Calculated properties

NaLiV2Se3S [C2/m], +1.5% biaxial strain in the (001) plane by HSE06 => CBM effective mass 0.56 mₑ
NaBa<sub>2</sub>O<sub>6</sub>I [Fm-3m] by PBEsol => CBM effective mass 0.49 mₑ
indium tin bismuth antimonide In<sub>4</sub>Sn<sub>4</sub>BiSb<sub>3</sub> [P3m1] by r²SCAN => calculated energy band gap 0.00 eV
lead oxide Pb<sub>3</sub>O<sub>4</sub> [Pbam], (001) biaxial strain, ε = -0.5% by HSE06 => cell parameter a 7.107 Å, b-axis lattice constant 9.895 Å, unit-cell edge length c 3.444 Å, D<sub>calc</sub> 9.400 g/cm^3, average nearest-neighbour interatomic distance 2.204 Å, shortest Pb–neighbor distance in the first coordination shell 2.139 Å [experiment: unstrained Pb3O4 (minium, P42/mbc): density = 8.924 g/cm³ (X-ray density)]
Zr-Nb-Mo compound Zr<sub>4</sub>Nb<sub>4</sub>Mo [I4/mmm] by r²SCAN => near-Fermi-level density of states (DOS, window half-width ≈ 0.2 eV) 1.414 states/eV per atom
CdHg<sub>3</sub>S<sub>3</sub>Te [R3m] by PET-OMat-S (machine-learned potential) => atomic volume 29.1 A^3/atom
barium copper oxide BaCu<sub>2</sub>O<sub>3</sub> [Cmmm] by MACE-MPA-0 (machine-learned potential) => Debye temperature from elastic constants 368.6 K
TiRhCoCd [F-43m] by SevenNet-0 (machine-learned potential) => polycrystalline P-wave velocity 4.470 km s⁻¹, transverse acoustic velocity v<sub>T</sub> in polycrystalline form 1.547 km s⁻¹, Debye temperature from elastic constants 212.8 K
Nb<sub>3</sub>Mo<sub>2</sub>VC<sub>2</sub>N<sub>4</sub> [Cm] by HSE06 => near-Fermi-level density of states (DOS, window half-width ≈ 0.4 eV) 0.257 states/eV per atom
Cr-Pd-Ag compound CrPd<sub>9</sub>Ag<sub>2</sub> [P4/mmm], ferromagnetic (110) planes stacked antiferromagnetically by MVS (remark: doubtful) => magnetization M 0.00 μB/atom
zirconium titanium niobium antimonide ZrTiNbSb [I4/mmm] by PBEsol => formation energy from the elements -0.39 eV per atom
Fe-Pd-Ni compound FePd<sub>3</sub>Ni<sub>2</sub> [Cmmm] by SevenNet-0 (machine-learned potential) => incompressibility 153 GPa
AgNi<sub>2</sub>AsO<sub>6</sub> [R3], ferromagnetic (10-11) planes stacked antiferromagnetically by MS-B86bl (remark: doubtful: it includes the strain energy of another functional's geometry) => total energy minus that of the run with ferromagnetic starting moments -2.19 meV per Ni atom
strontium scandium sulfide SrScS<sub>2</sub> [R-3m] by PET-OMat-S (machine-learned potential) => atomic volume 22.0 A^3/atom
YGaI<sub>2</sub>Cl<sub>2</sub> [P-1], (001) biaxial strain, ε = +2% by PBEsol => calculated minimum vertical band gap 1.744 eV
O3-NaScO<sub>2</sub> [R-3m] by MVS => hole effective mass m<sub>h</sub>* harmonically averaged over directions 1.022 mₑ